DFT results

## tetragonal NbO2 (space group I41/amd, tetragonal)
PBEsol results
formation energy: -2.6 eV per atom
measured: NbO2 (I41/a): formation enthalpy -796.2 kJ/mol (298 K)

## orthorhombic SnPbAg (space group Fmmm, orthorhombic)
LDA results
formation energy: 0.0 eV per atom

## monoclinic GaCr2As (space group P21, monoclinic)
PBEsol results
formation energy: 0.0 eV per atom

## rocksalt ZrN (space group Fm-3m, cubic)
SCAN results
formation energy: -2.0 eV per atom
measured: formation enthalpy -366 kJ/mol (cubic)

## cubic PtLi2Sb (space group F-43m, cubic)
PET-OMAD-S (machine-learned potential) results
formation energy: -0.7 eV per atom

## rhombohedral Co8NbTa2Ti (space group R3m, rhombohedral)
LDA results
remark: doubtful: it includes the strain energy of another functional's geometry
formation energy: -0.3 eV per atom

## monoclinic SbTaCl8 (space group P2, monoclinic)
PBE+D3(BJ) results
formation energy: -1.2 eV per atom

## monoclinic AuCoSb4 (space group C2/m, monoclinic)
SevenNet-l3i5 (machine-learned potential) results
remark: doubtful: it includes the strain energy of another functional's geometry
formation energy: 0.0 eV per atom

## rhombohedral Ru2ScY4Mg (space group R-3m, rhombohedral)
optB88-vdW results
remark: doubtful: it includes the strain energy of another functional's geometry
formation energy: -0.2 eV per atom

## rhombohedral Al4GaAs4P (space group R3m, rhombohedral)
MACE-MPA-0 (machine-learned potential) results
formation energy: -0.5 eV per atom

## HfSnS4 (space group P-4m2)
MACE-MPA-0 (machine-learned potential) results
formation energy: -0.7 eV per atom

## GeBi2Se4 (space group R-3m)
rev-vdW-DF2 results
formation energy: -0.1 eV per atom

## rhombohedral FeCuSe2 (space group R-3m, rhombohedral), starting from the C2/m structure
PET-OMat-S (machine-learned potential) results
formation energy: 0.0 eV per atom

## orthorhombic AuInO (space group Cmme, orthorhombic)
LDA results
formation energy: -0.4 eV per atom

## tetragonal InLiTl2Cl6 (space group P4/mmm, tetragonal)
PBEsol results
formation energy: -1.2 eV per atom

## cubic Co2RbKF6 (space group Fm-3m, cubic)
PBE results
formation energy: -2.2 eV per atom

## trigonal NiRu2Si6 (space group P-3m1, trigonal)
LAK results
remark: doubtful: it includes the strain energy of another functional's geometry
formation energy: -0.2 eV per atom

## trigonal Ge2BiAlS5 (space group P3m1, trigonal)
LDA results
remark: doubtful: it includes the strain energy of another functional's geometry
formation energy: -0.6 eV per atom

## Ni4B3 (space group C2/c)
r2SCAN results
remark: doubtful: it includes the strain energy of another functional's geometry
formation energy: -0.3 eV per atom
measured: Ni4B3 (orthorhombic, Pnma): formation enthalpy -179.1 kJ/mol (298 K)

## H2CdTiO4 (space group Pm)
LDA results
formation energy: -2.1 eV per atom

## trigonal Sn6Cu5Au (space group P-3m1, trigonal)
AM05 results
formation energy: -0.1 eV per atom

## orthorhombic CdEu2Se3 (space group Pnma, orthorhombic)
PBE+U results
formation energy: -1.7 eV per atom

## hexagonal AlNb3C2 (space group P63/mmc, hexagonal)
PBE results
formation energy: -0.6 eV per atom

## monoclinic Pb2MnTaSi2 (space group C2/m, monoclinic)
PBEsol results
formation energy: 0.3 eV per atom

## rhombohedral SnHfNi2O6 (space group R3, rhombohedral)
RPBE results
formation energy: -1.6 eV per atom

## trigonal MgGeN2 (space group P3m1, trigonal)
LDA results
formation energy: -0.8 eV per atom

## Sc2Sn2O7 (space group Fd-3m)
MACE-MPA-0 (machine-learned potential) results
formation energy: -2.6 eV per atom

## rhombohedral ZnHgSSe (space group R3m, rhombohedral)
PBEsol results
formation energy: -0.4 eV per atom

## trigonal ScGe2SbTe5 (space group P3m1, trigonal)
LDA results
formation energy: -0.4 eV per atom

## monoclinic Bi2Sb2S3Te3 (space group Cm, monoclinic)
PBE+D3(BJ) results
formation energy: -0.2 eV per atom

## WS3 (space group P6/mmm)
r2SCAN results
remark: doubtful: it includes the strain energy of another functional's geometry
formation energy: -0.1 eV per atom

## NiPd (space group P-6m2)
r2SCAN results
formation energy: 0.1 eV per atom